{"formula": "tetragonal SSeZn2", "sg": "P-4m2, no. 115", "case": "+3% (001) biaxial strain", "xc": "HSE06@PBE", "calculated Eg [eV]": 2.32}